Computed values

crystal & case & method & remark & ¹¹⁵In nuclear quadrupole coupling constant (C_Q) [MHz] & quadrupolar asymmetry parameter η$_{Q}$ \\
\hline
amorphous InGaZnO$_{4}$ cooled from the melt at 270 K/ps & In atom (neighbours O at 2.00, 2.10, 2.12, 2.18 and 2.22 Å; nearest metal Ga at 3.06 Å; 2.76 Å from the defect) at interstitial H (charge +1; as a hydroxyl; nearest metals Zn at 2.5 Å, In at 2.8 Å, In at 2.8 Å, Ga at 3.0 Å and In at 3.1 Å) & LAK on r2SCAN geometries & such values missed their lab check, which had only other elements; a learned potential made the glass & -193 & 0.83 \\